Calculated properties

Crystal; Space group; System; Theory; Remark; Result
Ca2Ti2S3O3; Fmm2; -; GAM; doubtful; hole mass (harmonic mean over directions) 0.483 m_e
Ta7Mo; R-3m; +3.6% axial strain in the [1-100] direction; SCAN+rVV10; -; computed band gap 0.00 eV
Ag3Hg2In3Se8; P-4; -; r²SCAN; -; "lattice constant a 6.155 Å; lattice constant c 12.00 Å; density 6.211 g/cm³; mean distance to the nearest neighbour 2.626 Å"
BeHgSi2N4; C222; -; HSE; -; density of states within about 0.2 eV of the Fermi level 0.094 states/eV per atom
Sc4NbGa3; I4/mmm; -; GGA-PBEsol; -; density of states within about 0.2 eV of the Fermi level 1.093 states/eV per atom
TiMnCo4Si2; P4/nmm; -; PBEsol+DMFT; -; computed band gap 0.00 eV
W5Mn3; I4/mmm; -; HSE; doubtful; bulk modulus 192 GPa
epsilon-Ti2N; P4_2/mnm; -4.5% axial strain in the [001] direction; HSE; -; "density of states within about 0.2 eV of the Fermi level 0.326 states/eV per atom; energy relative to the unstrained cell 37.97 meV/atom; uniaxial stress, positive in tension -23.25 GPa"